Compound  Case  Method  Remark  E_a relative to separately adsorbed reactants [eV]
reaction Ru(Me-amd)2(CO)2* + O* → Ru(CH3NC(CH3)NCH2)(Me-amd)(CO)2* + OH* on Ru(0001)  Me-amd: N,N'-dimethylacetamidinate  optB88-vdW//rev-vdW-DF2  the same calculation in rev-vdW-DF2 missed its lab check; the barrier may be far too high, as the path may not begin at the reactant's lowest pose  1.39